We ran r²SCAN on Hf$_5$Rh$_3$ in P4/mmm (remark: metallic, and in good metals electrons carry most of the heat) and found that its K/μ is 2.83, its longitudinal sound velocity is 4.21 km s⁻¹, its shear-wave speed c$_s$ is 2.06 km s⁻¹, its average sound velocity is 2.32 km s⁻¹, its characteristic Debye temperature Θ is 262 K and its κ$_{ph}$,min is 0.67 W m-1 K-1.

We ran r²SCAN on Zr$_5$FeZn$_2$ in Pbam and found that its largest magnetic moment from the spin density integrated over an atomic sphere is 0.62 μ_B and its energy of the lowest competing magnetic order relative to the lowest altermagnetic order is -7.3 meV per magnetic atom.